Computed values

PBEsol on HSE06 geometries run on beta-Ga2O3 (C2/m), Fe on Ga's site next to Mg on Ga's site, charge +1, spin 3/2, on the Ga site with 6 O at a mean 2.00 Å and the Ga site with 6 O at a mean 2.00 Å, about C1 symmetry (remark: the ground state is unsure) finished: net unpaired spin on all iron atoms combined = 2.21 electrons, net unpaired spin on all gallium atoms combined = 0.03 electrons, net unpaired spin on all magnesium atoms combined = 0.01 electrons, net unpaired spin on all oxygen atoms combined = 0.75 electrons